Calculated properties

With WC, we obtain for ScSbO4 (Cmmm) a calculated min. direct gap of 1.656 eV.
With PET-MAD-S 1.6 (machine-learned potential), we obtain for tetragonal Rb₂SCl₄IBr (I4mm, No. 107) a volume of 30.6 Å³/atom.